Simulation summary

r²SCAN+U predicts that RbBaNiO3 (rubidium barium nickel oxide) (space group No. 11) has a net magnetic moment μ of 0.00 Bohr magnetons per atom.
r²SCAN+rVV10 gives KH2PO4 (space group No. 1) a net magnetic moment μ of 0.00 Bohr magnetons per atom.
r²SCAN+U+rVV10 gives Ag2CoBr4 (silver cobalt bromide) (space group No. 121) a density of 4.84 g/cm^3 and a decomposition energy (negative if stable) of 62 meV atom⁻¹.
DFT (r2SCAN) gives BeAl2C2 (space group Pnma) a heat of formation of -0.21 eV/atom.
r²SCAN+U gives Cs8Mn3F16 (space group P4/mmm) (remark: the magnetic order is undecided) a largest atom-resolved magnetic moment of 3.75 μ_B, a net magnetization of 0.26 T, a magnitude of the spin polarisation P at the Fermi energy of 100 % and a magnetic energy difference ΔE = E_other − EFM (lowest-energy other order) of 0.0 meV per magnetic atom.
DFT (PBE) predicts that ScCuGe (scandium copper germanide) (space group No. 186) has a theoretical energy gap of 0.00 eV.
DFT (r2SCAN) predicts that BaMn2Ni2As3 (barium manganese nickel arsenide) (space group No. 115) has a net magnetic moment μ of 0.88 Bohr magnetons per atom.
r²SCAN+rVV10 predicts that Au2AsS2 (space group No. 12) has a net magnetic moment μ of 0.00 Bohr magnetons per atom.